GeTe (R3m), polar rhombohedral structure, in hydrostatic tension; DFT (PBEsol); hydrostatic tensile stress at a mean linear strain of 8% 3.84 GPa
cubic SiC (F-43m), under negative hydrostatic pressure; RPBE; hydrostatic tensile stress at a mean linear strain of 0.8% 4.69 GPa; hydrostatic tensile stress at a mean linear strain of 2% 10.8 GPa; hydrostatic tensile stress at a mean linear strain of 4% 19.1 GPa; hydrostatic tensile stress at a mean linear strain of 6% 25.2 GPa; hydrostatic tensile stress at a mean linear strain of 8% 29.6 GPa; hydrostatic tensile stress at a mean linear strain of 10% 32.5 GPa
cubic RuSi (Pm-3m), under negative hydrostatic pressure; DFT (PBEsol); hydrostatic tensile stress at a mean linear strain of 0.8% 6.19 GPa; hydrostatic tensile stress at a mean linear strain of 2% 14.3 GPa; hydrostatic tensile stress at a mean linear strain of 4% 24.6 GPa